CO adsorbed on the Mo(110) surface precovered with 6.2 × 10^14 I atoms/cm², 1.12 nm² cell by rev-vdW-DF2 -> shortest C–Mo bond length between adsorbate and surface 2.01 Å, internal C-O bond length of the adsorbate 1.18 Å